formula & space group & theory & electron effective mass [m_e] \\
\hline
MgCdHg2S4 & R3m, no. 160 & HLE17 & 0.17 \\
HfMo2S8 & P-3m1, no. 164 & LDA & 0.77 \\